Calculated properties

a-SiO2 (4.1 OH/nm²), C atom (in a molecule with no bond to the surface; bonded to 3 H and C; one of 2 alike) of intact adsorbed HNEt2, at a coverage of 0.69/nm²
functional: r²SCAN ΔSCF on r²SCAN+rVV10 geometries
remark: its lab check passed, but had no case like this; one small patch, and a learned potential made the glass; the surface is metastable, as it has a lower form; at best metastable, as a reacted form is lower
C 1s binding energy (referenced to the vacuum level of the adsorbate-free surface, calibrated to one measured line): 290.08 eV

monoclinic HfO2 [P21/c], Ba on Hf's site next to W on Hf's site, charge -2, spin 1, about C1 symmetry, nucleus: Ba with 8 O at 2.35 to 3.34 Å, part of the defect, 3.38 Å from the atom with the most spin
functional: HSE06 hybrid DFT
remark: the isotropic part lacks core polarization
isotropic ¹³⁷Ba hyperfine coupling a: 3.11 MHz
anisotropic ¹³⁷Ba hyperfine parameter b (A∥ = a + 2b): 0.46 MHz